Simulation summary

optB88-vdW//r²SCAN+rVV10 gives the reaction [C4H9O3P]H* + HfCl4 → [C4H9O3P]HfCl3* + HCl at a full inhibitor layer of butylphosphonic acid (bound by BuPO3H2 + OH* → PC4H10O3* + H2O; 3.4 per nm²) on OH-terminated a-MoO3 (4.1 OH/nm²) as a model for molybdenum native oxide (1.46 nm² surface unit cell) (remark: not checked against measurements; a chelated product may be lower; one patch of a glass that a learned potential made) a reaction energy with the products still adsorbed, referenced to the separated reactants of -1.36 eV and a net reaction energy with reactants and products at infinite separation of -1.13 eV.
a collision-limit estimate on ωB97M(2)//PBE0-D3(BJ) predicts that the gas-phase reaction TaCl4I → TaCl4 + I (remark: not checked against measurements) has a log10(k∞,max/s⁻¹) at 200 °C of -6.4, a log10(k∞,max/s⁻¹) at 300 °C of -2.4 and a log10(k∞,max/s⁻¹) at 400 °C of 0.4.
RPBE//rev-vdW-DF2 predicts that atomic O adsorbed on Al-terminated Al3Ti(110) (remark: the same calculation in rev-vdW-DF2 missed its lab check) has a reaction energy of formation from gaseous H2O and gaseous H2 of -1.38 eV.
LAK on r²SCAN geometries predicts that an O atom (neighbours In at 2.08 Å (which has 4 O), In at 2.12 Å (6 O), Zn at 2.24 Å (5 O), In at 2.25 Å (6 O); 2.97 Å from the defect) at an O vacancy (charge +1; the missing O was bonded to 3 In; nearest metals In at 1.8 Å, In at 2.0 Å, In at 2.2 Å, In at 3.6 Å and In at 3.6 Å) in amorphous In-Zn oxide (In:Zn = 5:1) (remark: a learned potential made the glass; this form is never the stable one in HSE06) has a s-orbital spin population in the atom's PAW sphere of 0.003 electrons and an on-site p spin magnetisation within the PAW radius of 0.059 electrons.
r²SCAN+rVV10 predicts that Hf(NMe2)4 adsorbed on a free monolayer of WSe2 (molecular adsorbate, areal density 0.66 nm⁻²) (remark: not checked against measurements) has an adsorbate binding energy Eb (more negative = stronger binding) of -0.72 eV.
HSE06-D3(BJ)//r²SCAN+rVV10 predicts that H2 adsorbed on amorphous SiO2 with 4.1 OH per nm², carrying the product of Ru(chd)(CO)3 → Ru(chd)(CO)2* + CO (1.45 nm² cell) (remark: not checked against measurements; one patch of a glass that a learned potential made; the precursor's own reaction is doubtful; the slab has a lower form) has an adsorption energy for molecular (undissociated) adsorption, negative if favorable of -0.03 eV.
HSE06 on r²SCAN geometries predicts that SiGe (space group F-43m) doped with 8.7×10²⁰ cm⁻³ Sb occupying 3.7% of the Ge sublattice (ordered alloy, neutral dopants in a periodic supercell, undoped r2SCAN lattice parameters, without SOC) (remark: not checked against measurements) has a free-electron count per dopant of 1 and a computed band gap Eg of the undoped host of 1.100 eV.
PBE0-D3(BJ)//ωB97X-D3(BJ) gives dissociative electron attachment to gas-phase NbCl5(NH3) yielding Cl⁻ and NbCl4(NH3) (remark: not checked against measurements) a 0 K thermochemical limit for the reaction of -0.56 eV.
transition-state theory on HSE06-D3(BJ)//r²SCAN+rVV10 predicts that the reaction [C6H13S]* + MoCl5 → Cl* + [C6H13S]MoCl4 at a full inhibitor layer of hexanethiol (bound by HexSH + OH* → C6H13S* + H2O; 4.5 per nm²), less one molecule per cell, on a-Al2O3 slab with 7.2 surface OH per nm² (surface cell area 1.11 nm², p = 10 Pa) (remark: not checked against measurements; a higher saddle may lie on the way; from a constrained structure, not a true saddle; in the adsorbed product the ligand only bridges to the surface; one patch of a glass that a learned potential made; the products lie above the transition state; the slab has a lower form; the top may be a constrained point on the way into the layer; with estimated vibrations) has a log10 of the back-reaction rate constant in s⁻¹ at 400 °C of 4.4.
r²SCAN on r²SCAN+rVV10 geometries predicts that a C atom (bonded to 3 H and Si, and to Ta of the surface) of intact adsorbed SiMe2(NMe2)2 on clean c-TaN(100) with a distorted structure (at a coverage of 0.65/nm²) (remark: the thin slab distorts; the surface is metastable, as it has a lower form; partly dissociated, with a bond stretched by over 18%) has an initial-state Bader charge of C (no core hole) of -0.72 e, a Bader charge on core-ionised C, counting the hole's positive charge of -1.42 e and an increase in the adsorbate's Bader electron population with the core hole (an overestimate of the charge transfer) of 0.45.
r²SCAN+rVV10//rev-vdW-DF2 gives the reaction Rh(acac)(CO)* → Rh(CO)* + acac* on Rh(111) (acac: acetylacetonate) (remark: the same calculation in rev-vdW-DF2 missed its lab check; the slab's lower magnetic state isn't used) a forward activation barrier from the adsorbed reactant of 0.99 eV.
G0W0@r²SCAN + r²SCAN relaxation energies gives N(i) in C-type Dy2O3 (remark: a lower state may be missing; the host's gap may be too narrow; not converged with the cell's size; not checked against measurements; 4f levels left out) a transition level ε(2+/3+) measured from the VBM of 0.69 eV and a transition level ε(-/0) measured from the VBM of 3.15 eV.
ωB97M-V//PBE0-D3(BJ) gives the gas-phase reaction [ZrBr4]2 → 2 ZrBr4 (remark: not checked against measurements) a dissociation enthalpy at 298 K of 34.3 kJ mol⁻¹, a Gibbs free energy change of the reaction at 298 K and 1 bar of -11 kJ mol⁻¹, a Gibbs free energy change of the reaction at 500 K and 1 bar of -44 kJ mol⁻¹ and a Gibbs free energy change of the reaction at 700 K and 1 bar of -76 kJ mol⁻¹.
r²SCAN+rVV10 gives Pd(i) in 2H-MoS2 a minimum Pd–S interatomic distance in charge state 0 of 2.20 angstrom.
TASK on r²SCAN+rVV10 geometries gives 2H-MoSe2 (P63/mmc) with a substitutional P_Se density of 6.7×10²⁰ cm⁻³ (2.08% of the Se sublattice) (bulk layered compound, periodic impurities in the neutral charge state, lattice vectors from r2SCAN+rVV10 before doping, SOC off) (remark: not checked against measurements) a doping-induced valence band edge shift (aligned at the host cores) of 0.134 eV, a spectral weight retained by the valence band edge of 86 %, a phosphorus character of the valence band edge of 6.0 %, a shift of the conduction band minimum on doping, referenced to the host atomic cores of 0.030 eV, a spectral weight PKm(k) of the conduction band edge state of 98 % and a phosphorus character of the conduction band edge of 0.2 %.
r2SCAN gives a Zn atom (bonded to 4 O; 3.56 Å from the defect) at an O vacancy (charge +2; the missing O was bonded to 3 In and 1 Ga; nearest metals In at 2.4 Å, In at 2.6 Å, Ga at 2.7 Å, In at 3.0 Å and Zn at 3.6 Å) in amorphous InGaZnO4 of low density (4.75 g/cm³) (remark: such values missed their lab check; a learned potential made the glass; the structure isn't a minimum in HSE06; includes a lasting rearrangement of the glass) a ⁶⁷Zn quadrupolar coupling constant C_Q of 20.2 MHz and an EFG tensor asymmetry of 0.88.